DFT results

r2SCAN+rVV10 gives IrY3Br3 [P21/m, monoclinic] a current spin polarization (I_maj − I_min)/(I_maj + I_min) of 0.0 %, an rms Fermi velocity of 2.54 10⁵ m/s, an ωp,min over all directions of 0.27 eV, a ρ × λ of 60.7 10⁻¹⁶ Ω m², a resistivity times electron mean free path along the axis where the product is smallest of 26.8 10⁻¹⁶ Ω m² and a maximum plasma frequency of 2.24 eV. r²SCAN gives Rb2TlBiO3 [R3m] a net magnetic moment μ of 0.00 μB per atom. r²SCAN predicts that CuSe2 [Pnnm] has a net magnetic moment μ of 0.00 μB per atom. r²SCAN gives PbCdNa7 [F222, orthorhombic] a formation energy per atom of -0.08 eV per atom.